In-substituted wurtzite GaN (8.33% cation-site substitution) (cell and ions relaxed to zero stress, one Ga44In4N48 SQS cell, single ferroelectric domain) was studied in r²SCAN+rVV10, where its clamped-ion piezoelectric constant e33 equals -0.86 C/m², its internal-strain part of the piezoelectric constant e33 equals 1.71 C/m² and its clamped-ion elastic constant C33 equals 449 GPa.

orthorhombic Pca2₁ HfO2 with Si on 6.25% of cation sites, the dopants ordered in consecutive neighbouring cation planes perpendicular to the polar phase's b axis (zero stress, Hf30Si2O64 supercell, homogeneous switching via Pbcm with O atoms crossing the cation planes) was studied in DFT-LDA (remark: not checked against measurements), where its switching barrier equals 182.5 meV per formula unit, its energy of the reversed state relative to the start, with the dopants left in place equals 5.6 meV per formula unit and its spontaneous polarization (half the charge switched along c) equals 76.9 μC/cm².

Within HSE06 hybrid DFT, Lu5In3 in P63/mcm (crystal structure from r2SCAN) (remark: a lower, magnetic state may exist) is found to have a mean Fermi velocity of 2.63 ×10⁵ m/s.

Within HSE06 hybrid DFT, Ru on In's site in bixbyite In2O3 in Ia-3 (charge +2, spin 3/2, on the In site with 6 O at a mean 2.18 Å, about S6 symmetry, nucleus: O with 4 In at 2.10 to 2.26 Å, 4.04 Å from the atom with the most spin, mean of 6 alike) is found to have an isotropic ¹⁷O hyperfine coupling a of -2.00 MHz, an axial ¹⁷O hyperfine coupling b (A∥ = a + 2b) of -0.67 MHz, a quadrupole coupling eQVzz/h of ¹⁷O of -1.53 MHz, a field-gradient asymmetry η of 0.22, a net spin on the atom (in its Voronoi cell) of 0.019 electrons and a net s spin on the atom (in its PAW sphere) of 0.001 electrons.

bulk SiGe (F-43m) in which 3.12% of the silicon sites are occupied by phosphorus (impurity density 7.3×10²⁰ cm⁻³) (ordered alloy phase, periodic dopants in the neutral charge state, undoped r2SCAN lattice vectors, spin-orbit effects omitted) was studied in LAK on r²SCAN geometries (remark: not checked against measurements), where its Fermi level above the conduction band edge (undoped host with as many electrons in rigid bands) equals 0.226 eV and its density of states at the Fermi level (undoped host with as many electrons in rigid bands) equals 5.1e+21 per eV per cm³.

A F–vacancy defect pair (FO–VO) in ordered Hf0.5Zr0.5O2 in Pc (polar orthorhombic phase, Hf and Zr in alternate (001) planes, charge 0, spin 1/2, on the O site with 2 Hf and 1 Zr at a mean 2.11 Å and the O site with 2 Hf and 2 Zr at a mean 2.19 Å, about C1 symmetry, nucleus: Zr with 6 O at 2.07 to 2.25 Å, with the most spin) was studied in PBEsol on HSE06 geometries (remark: hardly checked against measurements for such a metal; the orbital term is left out, and may be large; the isotropic part lacks core polarization), where its axial ⁹¹Zr hyperfine coupling b (A∥ = a + 2b) equals -8.99 MHz.

Within rev-vdW-DF2, the (100) surface of RuSi in Pm-3m (outer planes as cut: Ru/Si/Ru/Si at depths of 0.0/1.5/2.9/4.4 Å) (remark: not checked against measurements) is found to have a work function of 4.70 eV.

Within RPBE//rev-vdW-DF2, BH3* + F* → BH2* + HF* on Mo(110) predosed to 10.7 F per nm² (surface cell area 1.12 nm²) (remark: the layer rearranges into a higher form than its reference, and a lower one may exist; an adsorbed state may be short-lived; the layer has a lower arrangement that the search missed) is found to have a reverse activation barrier from the separately adsorbed products of 1.04 eV.